First-principles data

[transition-state theory with Eckart tunneling on PW6B95-D3(BJ)//ωB97X-D3(BJ)] Ta(CH3O)2(OH)3 + H2O → Ta(CH3O)(OH)4 + CH3OH (gas-phase protonolysis) (remark: the same calculation in ωB97M-V missed its lab check on rates; overstated, as the saddle lies below the reactants): log10 of the rate constant in cm³ molecule⁻¹ s⁻¹ (100 °C, high-pressure limit) = -14.6, log10 of the rate constant in cm³ molecule⁻¹ s⁻¹ (200 °C, high-pressure limit) = -14.4, log10 of the rate constant in cm³ molecule⁻¹ s⁻¹ (300 °C, high-pressure limit) = -14.2, log10 of the rate constant in cm³ molecule⁻¹ s⁻¹ (400 °C, high-pressure limit) = -14.0
[transition-state theory with Eckart tunneling on PW6B95-D3(BJ)//ωB97X-D3(BJ)] oxidative addition [Rh(Me-amd)(CO)2] + H2S → [RhH(Me-amd)(SH)(CO)2] in the gas phase, Me-amd: N,N'-dimethylacetamidinate (remark: the same calculation in ωB97M-V missed its lab check on rates; may be far slower at low pressure): log10 of the rate constant in cm³ molecule⁻¹ s⁻¹ (100 °C, high-pressure limit) = -24.2, log10 of the rate constant in cm³ molecule⁻¹ s⁻¹ (200 °C, high-pressure limit) = -22.0, log10 of the rate constant in cm³ molecule⁻¹ s⁻¹ (300 °C, high-pressure limit) = -20.5, log10 of the rate constant in cm³ molecule⁻¹ s⁻¹ (400 °C, high-pressure limit) = -19.4
[transition-state theory with Eckart tunneling on PBE0-D3(BJ)//ωB97X-D3(BJ)] ligand redistribution RhCl3(g) + GeH4(g) → RhHCl2(g) + GeH3Cl(g) (remark: not checked against measurements; in ωB97M-V at 300 °C it's limited by collisions, so only an upper bound; a ground state's spin is unsure; needs a change of spin, so may be far slower; another path, which needs no crossing of spins, may set the rate; overstated, as the saddle lies below the reactants): log10 of the rate constant in cm³ molecule⁻¹ s⁻¹ (100 °C, triplet path, high-pressure limit) = -9.5, log10 of the rate constant in cm³ molecule⁻¹ s⁻¹ (200 °C, triplet path, high-pressure limit) = -9.5, log10 of the rate constant in cm³ molecule⁻¹ s⁻¹ (300 °C, triplet path, high-pressure limit) = -9.4, log10 of the rate constant in cm³ molecule⁻¹ s⁻¹ (400 °C, triplet path, high-pressure limit) = -9.4
[transition-state theory with Eckart tunneling on r2SCAN-D4//ωB97X-D3(BJ)] gas-phase oxidative addition Rh(EtCp)(CO) + CH4 → RhH(EtCp)(CH3)(CO) (remark: the same calculation in ωB97M-V missed its lab check on rates; overstated, as the saddle lies below the reactants; may be far slower at low pressure): log10 of the rate constant in cm³ molecule⁻¹ s⁻¹ (100 °C, high-pressure limit) = -9.3, log10 of the rate constant in cm³ molecule⁻¹ s⁻¹ (200 °C, high-pressure limit) = -9.5, log10 of the rate constant in cm³ molecule⁻¹ s⁻¹ (300 °C, high-pressure limit) = -9.9, log10 of the rate constant in cm³ molecule⁻¹ s⁻¹ (400 °C, high-pressure limit) = -10.3
[transition-state theory with Eckart tunneling on r2SCAN-D4//ωB97X-D3(BJ)] GeCl4 + (CH3)3CNH2 → GeCl3NHC(CH3)3 + HCl (gas-phase protonolysis) (remark: the same calculation in ωB97M-V missed its lab check on rates): log10 of the rate constant in cm³ molecule⁻¹ s⁻¹ (100 °C, high-pressure limit) = -20.5, log10 of the rate constant in cm³ molecule⁻¹ s⁻¹ (200 °C, high-pressure limit) = -19.4, log10 of the rate constant in cm³ molecule⁻¹ s⁻¹ (300 °C, high-pressure limit) = -18.7, log10 of the rate constant in cm³ molecule⁻¹ s⁻¹ (400 °C, high-pressure limit) = -18.2
[transition-state theory with Eckart tunneling on PBE0-D3(BJ)//ωB97X-D3(BJ)] gas-phase reaction Al(CH3CH(CH3)O)(CH3)2 + CH3CH2OH → Al(CH3CH(CH3)O)(CH3CH2O)(CH3) + CH4 (remark: the same calculation in ωB97M-V missed its lab check on rates; overstated, as the saddle lies below the reactants): log10 of the rate constant in cm³ molecule⁻¹ s⁻¹ (100 °C, high-pressure limit) = -13.1, log10 of the rate constant in cm³ molecule⁻¹ s⁻¹ (200 °C, high-pressure limit) = -13.7, log10 of the rate constant in cm³ molecule⁻¹ s⁻¹ (300 °C, high-pressure limit) = -14.1, log10 of the rate constant in cm³ molecule⁻¹ s⁻¹ (400 °C, high-pressure limit) = -14.3
[transition-state theory with Eckart tunneling on PBE0-D3(BJ)//ωB97X-D3(BJ)] the gas-phase ligand exchange Cu(P(CH3)3)Cp + Al(CH3)3 → Cu(P(CH3)3)(CH3) + Al(CH3)2Cp (remark: not checked against measurements; in ωB97M-V at 300 °C it's limited by the products' separation, so only an upper bound; overstated, as the saddle lies below the reactants): log10 of the rate constant in cm³ molecule⁻¹ s⁻¹ (100 °C, high-pressure limit) = -17.6, log10 of the rate constant in cm³ molecule⁻¹ s⁻¹ (200 °C, high-pressure limit) = -15.8, log10 of the rate constant in cm³ molecule⁻¹ s⁻¹ (300 °C, high-pressure limit) = -14.7, log10 of the rate constant in cm³ molecule⁻¹ s⁻¹ (400 °C, high-pressure limit) = -14.0
[transition-state theory with Eckart tunneling on PW6B95-D3(BJ)//ωB97X-D3(BJ)] Nb(OH)F4 + H2O → Nb(OH)2F3 + HF (gas-phase protonolysis) (remark: the same calculation in ωB97M-V missed its lab check on rates): log10 of the rate constant in cm³ molecule⁻¹ s⁻¹ (100 °C, high-pressure limit) = -15.6, log10 of the rate constant in cm³ molecule⁻¹ s⁻¹ (200 °C, high-pressure limit) = -15.2, log10 of the rate constant in cm³ molecule⁻¹ s⁻¹ (300 °C, high-pressure limit) = -14.9, log10 of the rate constant in cm³ molecule⁻¹ s⁻¹ (400 °C, high-pressure limit) = -14.7
[transition-state theory with Eckart tunneling on r2SCAN-D4//ωB97X-D3(BJ)] the gas-phase protolysis B(CH3)(OCH3)2 + CH3OH → B(OCH3)3 + CH4 (remark: the same calculation in ωB97M-V missed its lab check on rates): log10 of the rate constant in cm³ molecule⁻¹ s⁻¹ (100 °C, high-pressure limit) = -31.5, log10 of the rate constant in cm³ molecule⁻¹ s⁻¹ (200 °C, high-pressure limit) = -28.1, log10 of the rate constant in cm³ molecule⁻¹ s⁻¹ (300 °C, high-pressure limit) = -25.8, log10 of the rate constant in cm³ molecule⁻¹ s⁻¹ (400 °C, high-pressure limit) = -24.1
[transition-state theory with Eckart tunneling on PW6B95-D3(BJ)//ωB97X-D3(BJ)] vapor-phase abstraction reaction of RhH(PF3)4 with hydrogen atoms producing Rh(PF3)4 and H2 (remark: not checked against measurements): log10 of the rate constant in cm³ molecule⁻¹ s⁻¹ (100 °C, high-pressure limit) = -10.4, log10 of the rate constant in cm³ molecule⁻¹ s⁻¹ (200 °C, high-pressure limit) = -10.4, log10 of the rate constant in cm³ molecule⁻¹ s⁻¹ (300 °C, high-pressure limit) = -10.3, log10 of the rate constant in cm³ molecule⁻¹ s⁻¹ (400 °C, high-pressure limit) = -10.3
[transition-state theory with Eckart tunneling on PW6B95-D3(BJ)//ωB97X-D3(BJ)] gas-phase ligand exchange Ta((CH3)3CN)(N(CH3)2)3 + SiH(CH3)3 → TaH((CH3)3CN)(N(CH3)2)2 + Si(CH3)3(N(CH3)2) (remark: not checked against measurements): log10 of the rate constant in cm³ molecule⁻¹ s⁻¹ (100 °C, high-pressure limit) = -23.4, log10 of the rate constant in cm³ molecule⁻¹ s⁻¹ (200 °C, high-pressure limit) = -22.0, log10 of the rate constant in cm³ molecule⁻¹ s⁻¹ (300 °C, high-pressure limit) = -21.1, log10 of the rate constant in cm³ molecule⁻¹ s⁻¹ (400 °C, high-pressure limit) = -20.4
[transition-state theory with Eckart tunneling on CCSD(T)//ωB97X-D3(BJ)] the gas-phase protolysis WO(NH2)2Cl2 + NH3 → WO(NH2)3Cl + HCl (remark: the same calculation in ωB97M-V missed its lab check on rates; its basis overbinds saddles with such heavy atoms, so the barrier is probably too low): log10 of the rate constant in cm³ molecule⁻¹ s⁻¹ (100 °C, high-pressure limit) = -19.1, log10 of the rate constant in cm³ molecule⁻¹ s⁻¹ (200 °C, high-pressure limit) = -17.9, log10 of the rate constant in cm³ molecule⁻¹ s⁻¹ (300 °C, high-pressure limit) = -17.1, log10 of the rate constant in cm³ molecule⁻¹ s⁻¹ (400 °C, high-pressure limit) = -16.5
[transition-state theory with Eckart tunneling on PW6B95-D3(BJ)//ωB97X-D3(BJ)] gas-phase reaction Ir(EtCp)(CO)2 + CH3 → Ir(cyclo[C(CHCH3)CHCHCHCH])(CO)2 + CH4 (remark: not checked against measurements): log10 of the rate constant in cm³ molecule⁻¹ s⁻¹ (100 °C, high-pressure limit) = -16.6, log10 of the rate constant in cm³ molecule⁻¹ s⁻¹ (200 °C, high-pressure limit) = -16.0, log10 of the rate constant in cm³ molecule⁻¹ s⁻¹ (300 °C, high-pressure limit) = -15.5, log10 of the rate constant in cm³ molecule⁻¹ s⁻¹ (400 °C, high-pressure limit) = -15.1
[transition-state theory with Eckart tunneling on ωB97M-V//ωB97X-D3(BJ)] the gas-phase protolysis RhH(PF3)4 + HCl → RhCl(PF3)4 + H2 (remark: this method missed its lab check on rates): log10 of the rate constant in cm³ molecule⁻¹ s⁻¹ (100 °C, high-pressure limit) = -34.7, log10 of the rate constant in cm³ molecule⁻¹ s⁻¹ (200 °C, high-pressure limit) = -30.2, log10 of the rate constant in cm³ molecule⁻¹ s⁻¹ (300 °C, high-pressure limit) = -27.2, log10 of the rate constant in cm³ molecule⁻¹ s⁻¹ (400 °C, high-pressure limit) = -25.1
[transition-state theory with Eckart tunneling on ωB97M-V//ωB97X-D3(BJ)] gas-phase ligand exchange via proton transfer SnCl4 + CH3CH(CH3)OH → Sn(CH3CH(CH3)O)Cl3 + HCl (remark: this method missed its lab check on rates): log10 of the rate constant in cm³ molecule⁻¹ s⁻¹ (100 °C, high-pressure limit) = -20.7, log10 of the rate constant in cm³ molecule⁻¹ s⁻¹ (200 °C, high-pressure limit) = -19.5, log10 of the rate constant in cm³ molecule⁻¹ s⁻¹ (300 °C, high-pressure limit) = -18.7, log10 of the rate constant in cm³ molecule⁻¹ s⁻¹ (400 °C, high-pressure limit) = -18.2
[transition-state theory with Eckart tunneling on ωB97M-V//ωB97X-D3(BJ)] Ga(C2H5)2F + HF → Ga(C2H5)F2 + C2H6 (gas-phase protonolysis) (remark: this method missed its lab check on rates): log10 of the rate constant in cm³ molecule⁻¹ s⁻¹ (100 °C, high-pressure limit) = -16.9, log10 of the rate constant in cm³ molecule⁻¹ s⁻¹ (200 °C, high-pressure limit) = -16.1, log10 of the rate constant in cm³ molecule⁻¹ s⁻¹ (300 °C, high-pressure limit) = -15.5, log10 of the rate constant in cm³ molecule⁻¹ s⁻¹ (400 °C, high-pressure limit) = -15.1
[transition-state theory with Eckart tunneling on PW6B95-D3(BJ)//ωB97X-D3(BJ)] the gas-phase protolysis AlH(CH3CH(CH3)O)(CH3) + H2 → AlH2(CH3CH(CH3)O) + CH4 (remark: the same calculation in ωB97M-V missed its lab check on rates): log10 of the rate constant in cm³ molecule⁻¹ s⁻¹ (100 °C, high-pressure limit) = -29.6, log10 of the rate constant in cm³ molecule⁻¹ s⁻¹ (200 °C, high-pressure limit) = -26.0, log10 of the rate constant in cm³ molecule⁻¹ s⁻¹ (300 °C, high-pressure limit) = -23.5, log10 of the rate constant in cm³ molecule⁻¹ s⁻¹ (400 °C, high-pressure limit) = -21.8
[transition-state theory with Eckart tunneling on PW6B95-D3(BJ)//ωB97X-D3(BJ)] gas-phase Ti(CH3CH(CH3)O)4 + HCOOH → Ti(CH3CH(CH3)O)3(HCOO) + CH3CH(CH3)OH (remark: the same calculation in ωB97M-V missed its lab check on rates; overstated, as the saddle lies below the reactants): log10 of the rate constant in cm³ molecule⁻¹ s⁻¹ (100 °C, high-pressure limit) = -9.5, log10 of the rate constant in cm³ molecule⁻¹ s⁻¹ (200 °C, high-pressure limit) = -9.8, log10 of the rate constant in cm³ molecule⁻¹ s⁻¹ (300 °C, high-pressure limit) = -10.6, log10 of the rate constant in cm³ molecule⁻¹ s⁻¹ (400 °C, high-pressure limit) = -11.2
[transition-state theory with Eckart tunneling on PW6B95-D3(BJ)//ωB97X-D3(BJ)] ligand redistribution GeCl4(g) + SiF4(g) → GeCl3F(g) + SiClF3(g) (remark: not checked against measurements): log10 of the rate constant in cm³ molecule⁻¹ s⁻¹ (100 °C, high-pressure limit) = -37.1, log10 of the rate constant in cm³ molecule⁻¹ s⁻¹ (200 °C, high-pressure limit) = -32.2, log10 of the rate constant in cm³ molecule⁻¹ s⁻¹ (300 °C, high-pressure limit) = -29.0, log10 of the rate constant in cm³ molecule⁻¹ s⁻¹ (400 °C, high-pressure limit) = -26.7
[transition-state theory with Eckart tunneling on r2SCAN-D4//ωB97X-D3(BJ)] the gas-phase protolysis Si(CH3)3(N(CH3)2) + HBr → SiBr(CH3)3 + HN(CH3)2 (remark: the same calculation in ωB97M-V missed its lab check on rates; overstated, as the saddle lies below the reactants): log10 of the rate constant in cm³ molecule⁻¹ s⁻¹ (100 °C, high-pressure limit) = -15.5, log10 of the rate constant in cm³ molecule⁻¹ s⁻¹ (200 °C, high-pressure limit) = -15.2, log10 of the rate constant in cm³ molecule⁻¹ s⁻¹ (300 °C, high-pressure limit) = -15.1, log10 of the rate constant in cm³ molecule⁻¹ s⁻¹ (400 °C, high-pressure limit) = -14.9
[transition-state theory with Eckart tunneling on ωB97M-V//ωB97X-D3(BJ)] RuF5 + HBr → RuBrF4 + HF (gas-phase protonolysis) (remark: this method missed its lab check on rates; in ωB97M-V at 300 °C it's limited by collisions, so only an upper bound; overstated, as the saddle lies below the reactants): log10 of the rate constant in cm³ molecule⁻¹ s⁻¹ (100 °C, high-pressure limit) = -9.5, log10 of the rate constant in cm³ molecule⁻¹ s⁻¹ (200 °C, high-pressure limit) = -9.5, log10 of the rate constant in cm³ molecule⁻¹ s⁻¹ (300 °C, high-pressure limit) = -9.5, log10 of the rate constant in cm³ molecule⁻¹ s⁻¹ (400 °C, high-pressure limit) = -9.7
[transition-state theory with Eckart tunneling on PW6B95-D3(BJ)//ωB97X-D3(BJ)] gas-phase abstraction Cu(P(CH3)3)(acac) + NH2 → Cu(CH3C(O)CHC(CH2)O)(P(CH3)3) + NH3, acac: acetylacetonate (remark: not checked against measurements): log10 of the rate constant in cm³ molecule⁻¹ s⁻¹ (100 °C, high-pressure limit) = -15.4, log10 of the rate constant in cm³ molecule⁻¹ s⁻¹ (200 °C, high-pressure limit) = -15.0, log10 of the rate constant in cm³ molecule⁻¹ s⁻¹ (300 °C, high-pressure limit) = -14.7, log10 of the rate constant in cm³ molecule⁻¹ s⁻¹ (400 °C, high-pressure limit) = -14.5
[transition-state theory with Eckart tunneling on PBE0-D3(BJ)//ωB97X-D3(BJ)] gas-phase protolysis PtH(CH3)2Cp + H2 → PtH2(CH3)Cp + CH4 (remark: the same calculation in ωB97M-V missed its lab check on rates; part of the path wasn't followed, so the barrier may be higher): log10 of the rate constant in cm³ molecule⁻¹ s⁻¹ (100 °C, high-pressure limit) = -36.5, log10 of the rate constant in cm³ molecule⁻¹ s⁻¹ (200 °C, high-pressure limit) = -31.4, log10 of the rate constant in cm³ molecule⁻¹ s⁻¹ (300 °C, high-pressure limit) = -28.0, log10 of the rate constant in cm³ molecule⁻¹ s⁻¹ (400 °C, high-pressure limit) = -25.6
[transition-state theory with Eckart tunneling on r2SCAN-D4//ωB97X-D3(BJ)] HfCl3I + HI → HfCl2I2 + HCl (gas-phase protonolysis) (remark: the same calculation in ωB97M-V missed its lab check on rates): log10 of the rate constant in cm³ molecule⁻¹ s⁻¹ (100 °C, high-pressure limit) = -17.0, log10 of the rate constant in cm³ molecule⁻¹ s⁻¹ (200 °C, high-pressure limit) = -16.2, log10 of the rate constant in cm³ molecule⁻¹ s⁻¹ (300 °C, high-pressure limit) = -15.6, log10 of the rate constant in cm³ molecule⁻¹ s⁻¹ (400 °C, high-pressure limit) = -15.1